rev-vdW-DF2 predicts that adsorbed SiH2CH3 on Si-terminated Mo3Si(110) carrying 11.1 pre-adsorbed C per nm² (slab cell with a surface area of 1.35 nm²) (remark: the surface itself rearranges; the layer rearranges into a lower form than its reference; may include a further rebuilding of the surface) has a shortest bond from adsorbate Si to surface Si of 2.35 Å, a C-H bond length within the adsorbate of 1.10 Å, a C-Si bond length within the adsorbate of 1.88 Å and a Si-H bond length within the adsorbate of 1.50 Å.

rev-vdW-DF2 predicts that SiH2I adsorbed on the N(CH3)2-precovered Si-terminated NbSi2(10-12) surface (3.9 N(CH3)2/nm²) (slab cell with a surface area of 1.53 nm²) (remark: the layer rearranges into a higher form than its reference, and a lower one may exist) has a shortest bond from adsorbate Si to surface Si of 2.53 Å, a shortest bond from adsorbate Si to surface Nb of 2.57 Å, a shortest bond from adsorbate H to surface Nb of 1.87 Å, a longest Si-H bond length within the adsorbate of 1.88 Å and a Si-I bond length within the adsorbate of 2.59 Å.

rev-vdW-DF2 predicts that SiH3/C54-TiSi2(111) (Si termination, CH3 precoverage 10.3 nm⁻²) (slab cell with a surface area of 1.36 nm²) (remark: the surface itself rearranges; the layer has a lower arrangement that the search missed; may include a further rebuilding of the surface) has a shortest bond from adsorbate Si to surface Si of 2.34 Å, a shortest bond from adsorbate Si to surface Ti of 2.68 Å, a shortest bond from adsorbate H to surface Ti of 1.90 Å and a longest Si-H bond length within the adsorbate of 1.56 Å.